First-principles data

Crystal & Space group & Functional & Remark & Energy relative to the P21/c structure [meV/atom] \\
\hline
HfO$_{2}$ & P4$_{2}$/nmc & DFT (LDA) & - & 33.92 \\
anatase-type ZrO$_{2}$ & - & DFT-PBE & doubtful: it includes the strain energy of another functional's geometry & 7.39 \\
MgSiO3 & Pnma & r2SCAN+D3(BJ) & doubtful: it includes the strain energy of another functional's geometry & 168.7 \\